formula & system & method & remark & result \\
\hline
gaseous In(NHMe)⁻ & doublet, anion of: (methylamido)indium & ωB97X-D3(BJ) & more diffuse functions might bind the anion more & stockholder (Hirshfeld) charge on In -0.52 e; Hirshfeld charge on the methylamido ligand -0.48 e; Hirshfeld spin on In 0.91; Hirshfeld spin population on the methylamido ligand 0.09 \\
gaseous InCl(OiPr)⁺ & singlet, cation of: chloro(isopropoxo)indium & ωB97X-D3(BJ) & the ion is at best metastable & stockholder (Hirshfeld) charge on In 0.99 e; stockholder (Hirshfeld) charge on Cl -0.05 e; Hirshfeld partial charge of the isopropoxo ligand 0.06 e \\
gaseous InMe(NH2)2 & name: diamido(methyl)indium & ωB97X-D3(BJ) & - & stockholder (Hirshfeld) charge on In 0.66 e; Hirshfeld charge of the methyl ligand -0.16 e; net Hirshfeld charge per NH₂ group -0.25 e \\
gaseous InF2I⁻ & doublet, anion of: difluoroiodoindium & ωB97X-D3(BJ) & - & stockholder (Hirshfeld) charge on In 0.28 e; Hirshfeld partial charge on each fluorine atom -0.45 e; stockholder (Hirshfeld) charge on I -0.39 e; Hirshfeld spin on In 0.69; Hirshfeld spin density on each fluorine atom 0.07; Hirshfeld spin on I 0.17 \\
gaseous InEt3⁻ & doublet, anion of: triethylindium & ωB97X-D3(BJ) & - & stockholder (Hirshfeld) charge on In 0.12 e; q$_{Hirshfeld}$ per Et ligand -0.38 e; Hirshfeld spin on In 0.73; Hirshfeld spin population on each ethyl ligand 0.09 \\
gaseous InMeI⁻ & singlet, anion of: iodo(methyl)indium & ωB97X-D3(BJ) & - & stockholder (Hirshfeld) charge on In -0.07 e; Hirshfeld charge of the methyl ligand -0.40 e; stockholder (Hirshfeld) charge on I -0.53 e \\
gaseous InO2⁺ & singlet, cation of: indium dioxide & ωB97X-D3(BJ) & a ground state's spin is unsure & stockholder (Hirshfeld) charge on In 1.23 e; Hirshfeld partial charge on each oxygen atom -0.12 e \\
gaseous In(O2CH)⁺ & doublet, cation of: (formato)indium & ωB97X-D3(BJ) & - & stockholder (Hirshfeld) charge on In 1.04 e; Hirshfeld charge on the formato ligand -0.04 e; Hirshfeld spin on In 0.71; Hirshfeld spin population on the formato ligand 0.29 \\
gaseous InMe2(OiPr)⁻ & doublet, anion of: isopropoxodimethylindium & ωB97X-D3(BJ) & - & stockholder (Hirshfeld) charge on In 0.19 e; least positive partial charge on a single methyl ligand from Hirshfeld population analysis -0.34 e; Hirshfeld charge per methyl ligand (most positive value) -0.33 e; Hirshfeld partial charge of the isopropoxo ligand -0.52 e; Hirshfeld spin on In 0.71; Hirshfeld spin population ρ$_{spin}$ of each coordinated methyl group 0.11 \\
gaseous InMe(iBu)⁻ & singlet, anion of: isobutyl(methyl)indium & ωB97X-D3(BJ) & - & stockholder (Hirshfeld) charge on In -0.12 e; Hirshfeld charge of the methyl ligand -0.41 e; Hirshfeld charge on the isobutyl ligand -0.46 e \\
gaseous InEt2(hmds) & name: (bis(trimethylsilyl)amido)diethylindium (INCA-1) & ωB97X-D3(BJ) & - & stockholder (Hirshfeld) charge on In 0.58 e; q$_{Hirshfeld}$ per Et ligand -0.15 e; Hirshfeld charge on the bis(trimethylsilyl)amido ligand -0.27 e \\
gaseous InFBr2 & name: dibromofluoroindium & ωB97X-D3(BJ) & - & stockholder (Hirshfeld) charge on In 0.68 e; stockholder (Hirshfeld) charge on F -0.35 e; Hirshfeld partial charge on each bromine atom -0.17 e \\
gaseous InMe(NEt2) & name: (diethylamido)(methyl)indium & ωB97X-D3(BJ) & - & stockholder (Hirshfeld) charge on In 0.38 e; Hirshfeld charge of the methyl ligand -0.16 e; NEt2 ligand charge (Hirshfeld) -0.22 e; Hirshfeld spin on In 0.69; spin population on the CH₃ ligand from Hirshfeld analysis 0.20; integrated Hirshfeld spin density on the diethylamido ligand 0.11 \\
gaseous In(OAc)3 & name: tris(acetato)indium & ωB97X-D3(BJ) & - & stockholder (Hirshfeld) charge on In 0.75 e; Hirshfeld charge on each acetato ligand -0.25 e \\
gaseous InMe2(nBu)⁺ & doublet, cation of: butyldimethylindium & ωB97X-D3(BJ) & - & stockholder (Hirshfeld) charge on In 0.72 e; net Hirshfeld charge of each methyl (CH3) ligand -0.04 e; Hirshfeld charge on the butyl ligand 0.36 e; Hirshfeld spin on In 0.14; Hirshfeld spin population ρ$_{spin}$ of each coordinated methyl group 0.04; Hirshfeld spin population on the butyl ligand 0.78 \\
gaseous In(C5Me5)Me & name: methyl(pentamethylcyclopentadienyl)indium & ωB97X-D3(BJ) & - & stockholder (Hirshfeld) charge on In 0.31 e; Hirshfeld charge on the pentamethylcyclopentadienyl ligand -0.16 e; Hirshfeld charge of the methyl ligand -0.15 e; Hirshfeld spin on In 0.50; Hirshfeld spin population on the pentamethylcyclopentadienyl ligand 0.20; spin population on the CH₃ ligand from Hirshfeld analysis 0.30 \\